Calculated properties

Formula & Space group & Method & Remark & Mixing energy relative to LiAg3O2 and LiNa3O2 in the Ibam structure [meV/atom] \\
\hline
monoclinic lithium sodium silver oxide LiNaAg2O2 & C2/c & GGA-PBEsol & doubtful: it includes the strain energy of another functional's geometry & -81.80 \\